Calculated properties

interstitial oxygen near the interface between amorphous HfO2 and the underlying amorphous SiO2, a-HfO2, 1.0 Å from interface 2, neighbours 2 Hf + 1 O at q = +2, 2 Hf + 1 Si at q = -2 by TASK (remark: one site in one model; a metastable level in HSE06; the defect moves or rebonds away from this site; the same calculation in HSE06 missed its lab check) → defect level (0/-1) above EV of a-HfO2 1.71 eV
Al_Hf near the a-HfO2/a-Al2O3 interface, within a-HfO2, 5.5 Å beyond interface 2, first shell of 6 O by TASK (remark: one site in one model; a metastable level in HSE06; the glass itself may hold the carrier; the same calculation in HSE06 missed its lab check) → defect level (0/-1) above EV of a-HfO2 0.03 eV
interstitial H defect in the near-interface region of an amorphous HfO2/monolayer WSe2 stack, 0.3 Å deep on the ML WSe2 side of interface 1, +1 charge state bonded to 1 O, -1 charge state bonded to 1 Hf by HSE06+D3(BJ) (remark: one site in one model; one charge is only metastable; this method missed its lab check) → defect level (0/-1) above EV of a-HfO2 2.35 eV, separation between the amorphous HfO2 conduction-band edge and the 0/-1 trap level, EC − Et 3.20 eV